According to PBEsol, Zn at the Σ5 (310)[001] symmetric tilt grain boundary in fcc Ir (one solute atom per 0.94 nm²) (remark: the same calculation in r2SCAN missed its lab check) has a segregation energy at the most stable site, relative to a substitutional site in bulk Ir (negative = favorable segregation) of -0.36 eV.